Simulation summary

[HSE06 on r²SCAN geometries] low-density amorphous structure of InGaZnO4 at 5.53 grams per cubic centimetre, O atom (bonded to 3 In and 1 Zn; 3.26 Å from the defect) at an O vacancy (charge 0; the missing O was bonded to 2 Ga and 3 Zn; nearest metals Zn at 1.7 Å, Ga at 1.7 Å, Ga at 2.3 Å, Zn at 2.4 Å and Zn at 2.5 Å) (remark: such values missed their lab check; a learned potential made the glass; the sign means little, as η is near 1): quadrupole coupling C_Q of ¹⁷O = 1.06 MHz